BiLaBaCl8 in C2, no. 5, +1% uniaxial deformation along [010] by PET-OMat-S+D3(BJ) (machine-learned potential) -> energy relative to the unstrained cell 0.516 meV/atom, uniaxial stress, positive in tension 0.631 GPa